Simulation summary

Q: What does r²SCAN+rVV10 give for C$_{14}$H$_{24}$N$_{2}$NiO$_{15}$P$_{4}$ [C2/c] (+1% equibiaxial strain in (001))?
A: The longest N bond length in the first coordination shell is 1.348 angstrom.